Calculated properties

r2SCAN run on Al [Fm-3m], Ti-Ti pair (Ti on Al's site), 108-site supercell finished: d(Ti–Ti) in the lowest-energy structure found = 3.85 Å
rev-vdW-DF2//r2SCAN+rVV10 run on H-covered Ge(001)-2×1, strained by −1.5% in its plane, reaction H* + H* → H2(g) (recombinative desorption; both atoms leave one Ge atom) with both atoms from the first of two neighbouring top atoms that aren't dimerised (GeH-H and GeH-H), 2.48 nm² cell (remark: not checked against measurements) finished: overall reaction energy, products separated = 0.54 eV, energy of reaction to the adsorbed products (desorption not included) = 0.74 eV
rev-vdW-DF2 run on atomic nitrogen overlayer on the silicon-terminated (021) face of C49-TiSi2 (unit cell with a < c < b), surface cell area 1.36 nm² (remark: not checked against measurements; the surface itself rearranges; lies above a mixture of thinner and denser layers in rev-vdW-DF2) finished: average formation energy per adsorbed species at 7.4 per square nanometre, relative to N2 in the gas phase = -1.04 eV, average formation energy per adsorbed species at 11.1 per square nanometre, relative to N2 in the gas phase = -0.95 eV
scalar-relativistic ωB97M-V run on an isolated pair of neutral Be and Te atoms, lowest electronic state found, relative to the separate atoms (remark: not checked against measurements) finished: interaction energy at a separation of 0.4 Å = 851.1 eV, interaction energy at a separation of 0.45 Å = 634.2 eV, interaction energy at a separation of 0.5 Å = 481.5 eV, interaction energy at a separation of 0.6 Å = 283.0 eV, interaction energy at a separation of 0.7 Å = 169.8 eV, interaction energy at a separation of 0.8 Å = 105.3 eV
r2SCAN+rVV10 run on SiO2(101) (α-cristobalite, 4.9 Si–CH3 nm⁻²), F atom (bonded to Si of the surface) of reacted NF3 (split into CH3F2N (with CH3 from the slab, with no bond to the surface) and F (on Si)), surface coverage 0.61 nm⁻² (remark: other products may be lower) finished: d(F–Si_surf) = 1.59 Å, height above the topmost non-hydrogen atom of the adsorbate-free surface = -0.9 Å
DD-RSH-CAM run on ZrO2 [P42/nmc], interstitial Zn (remark: a lower state may be missing; this method missed its lab check) finished: (2+/0) CTL above the VBM = 5.72 eV, (2+/0) CTL below the CBM = 0.94 eV
r2SCAN+rVV10 run on Y adatom on free-standing graphene with a H-passivated six-atom pore (one ring missing), one H on each of the 6 rim atoms (remark: this method missed its lab check) finished: maximum binding energy over all sites, relative to the free atom (positive = bound) = 2.16 eV, transition-state energy relative to the isolated atom, for passage through the sheet = -1.10 eV, energy relative to bulk Y at its deepest site = 2.17 eV, energy change on moving one Y atom from the bulk to the transition state for crossing the sheet = 3.24 eV, energy of the most strongly bound site measured from the adatom state on the pristine sheet = -0.41 eV, energy at the through-sheet saddle point with respect to an adatom on the defect-free sheet = 0.65 eV
HSE06 run on 2H-AlN, P interstitial (remark: a lower state may be missing; an unsure finite-size correction; the host's gap may be too narrow; this method missed its lab check) finished: (5+/3+) CTL above the VBM = 1.20 eV, (5+/3+) CTL below the CBM = 4.40 eV
r2SCAN run on Σ51 (117)[1-10] symmetric tilt grain boundary in diamond-cubic Si (remark: not checked against measurements; may depend on the cell's size) finished: separation work with plain, relaxed crystal surfaces as the final state = 2.80 J/m2
r2SCAN+rVV10//rev-vdW-DF2 run on the reaction SiCl2CH2CHCH2* → CH2CHCH2* + SiCl2* on Si-terminated NiSi2(111) (remark: not checked against measurements) finished: reaction energy for separately adsorbed reactants and products = 0.67 eV
RPBE on r2SCAN geometries run on TiAl3 [I4/mmm], slip by [010] on (001), between atomic planes 2.14 Å apart (remark: not checked against measurements) finished: γus (normal relaxation only) = 1795 mJ/m²
harmonic transition-state theory on r2SCAN+rVV10//rev-vdW-DF2 run on loss of one F atom from adsorbed AlHF to the surface, forming AlH* and F*, on Al-terminated Al3Ta(110) (remark: the same calculation in rev-vdW-DF2 missed its lab check on barriers) finished: log10 kf(200 °C) in s⁻¹ = 5.0, log10 kf(300 °C) in s⁻¹ = 6.5, log10 kf(400 °C) in s⁻¹ = 7.5, log10 of the reverse rate constant in s⁻¹ at 300 °C, per site at unit coverages = 13.1
r2SCAN+rVV10 run on single Cu atom on freestanding 1H-WS2 monolayer with one S vacancy in the top S layer, adsorption minimum, atom coming from beneath the sheet (remark: this method missed its lab check) finished: signed height from the midplane of the layer, positive above = -2.71 Å
transition-state theory on HSE06-D3(BJ)//r2SCAN+rVV10 run on amorphous HfO2 with 6.7 OH per nm², reaction [I]* + Hf(NMe2)4 → NMe2* + [I]Hf(NMe2)3 (Hf(NMe2)4 = tetrakis(dimethylamido)hafnium) at a full inhibitor layer of iodoethane (bound by EtI → C2H5* + I*; 1.7 per nm²), less one molecule per cell,, 1.19 nm² cell, gas at 10 Pa (remark: not checked against measurements; from a constrained structure, not a true saddle; one patch of a glass that a learned potential made; the constraint may raise the top; with estimated vibrations) finished: log10(k/s⁻¹) from the adsorbed state at 250 °C = -0.8
B2GP-PLYP-D3(BJ)//ωB97X-D3(BJ) run on dissociative (e,2e) reaction of gas-phase POBr3 leading to neutral POBr2 and the Br⁺ ion (remark: not checked against measurements) finished: thermodynamic threshold energy at 0 K = 14.45 eV
LAK on r2SCAN geometries run on reduced-density amorphous InGaZnO4 (ρ = 5.24 g cm⁻³), O atom (bonded to 1 In, 1 Ga and 1 Zn; 3.70 Å from the defect) at interstitial H (charge +1; as a hydroxyl; nearest metals Zn at 2.5 Å, In at 2.7 Å, Ga at 3.2 Å, Ga at 3.4 Å and Zn at 3.5 Å) (remark: such values missed their lab check; a learned potential made the glass) finished: nuclear quadrupole coupling constant C_Q of ¹⁷O = 4.63 MHz